* gas-phase reaction TaCl4(NHEt) → TaCl4 + NHEt: a collision-limit estimate on ωB97M-V//PBE0-D3(BJ) (remark: not checked against measurements) log10 of an upper bound on the high-pressure rate constant in s⁻¹ (200 °C) -16.1, log10 of an upper bound on the high-pressure rate constant in s⁻¹ (300 °C) -9.9, log10 of an upper bound on the high-pressure rate constant in s⁻¹ (400 °C) -5.6